According to HSE06@PBE, Pb2AlTaO6 (P4/mmm) has a theoretical band-gap energy of 2.91 eV.
According to GFN1-xTB (tight binding), 2H-SiGe has an atomic volume of 23.2 Å³ per atom.